First-principles data

| crystal | space group | case | functional | result |
|---|---|---|---|---|
| TlCdRhCl6 | P312 | +0.5% biaxial strain in the (10-10) plane | SCAN+rVV10 | strain energy per atom -0.003 meV/atom; average in-plane stress (tensile positive) 0.112 GPa |
| Cs3RbTe2 | P-4m2 | (001)-plane biaxial strain: +0.75% | vdW-DF3-opt1 | strain energy per atom 0.356 meV/atom; average in-plane stress (tensile positive) 0.140 GPa |
| PbSi7C8 | P-4m2 | - | optB88-vdW | theoretical min. direct gap 0.934 eV |
| V2WSi6 | C222 | - | r²SCAN-L | DOS within ~0.2 eV of E_F 0.445 states/eV per atom |